{"compound": "orthorhombic Ag2BiIn3(110) surface", "space_group": "Fmm2", "system": "4.9 Å thin film", "method": "SevenNet-l3i5 (machine-learned potential)", "surface energy [J m⁻²]": 0.41}
{"compound": "TaH2", "space_group": "Fm-3m", "system": "(111) surface, 20.8 Å film", "method": "DFT-LDA", "surface energy [J m⁻²]": 1.36}
{"compound": "orthorhombic BaCu2Se2(001) surface", "system": "21.3 Å thin film", "method": "GGA-PBEsol", "surface energy [J m⁻²]": 0.69}
{"compound": "BaAuGe", "space_group": "P-6m2", "system": "(11-20) surface, 11.1 Å film", "method": "PET-OMat-S (machine-learned potential)", "surface energy [J m⁻²]": 0.61}
{"compound": "hexagonal TlCoCl3 (thallium cobalt trichloride)", "space_group": "P63/mmc", "system": "(10-10) facet, 5.9 Å thin film", "method": "PBEsol+SOC", "remark": "doubtful: it includes the strain energy of another functional's geometry", "surface energy [J m⁻²]": 0.07}
{"compound": "tetragonal PtTi2(100) surface", "space_group": "I4/mmm", "system": "11.0 Å thin film", "method": "r²SCAN", "surface energy [J m⁻²]": 2.40}
{"compound": "tetragonal Co5FeNi2(100) surface", "space_group": "I4/mmm", "system": "3.5 Å thin film", "method": "MACE-MPA-0 (machine-learned potential)", "surface energy [J m⁻²]": 2.35}
{"compound": "monoclinic BaBr2H4O2(001) surface", "space_group": "C2/c", "system": "7.6 Å thin film", "method": "GGA-PBEsol", "surface energy [J m⁻²]": 0.19}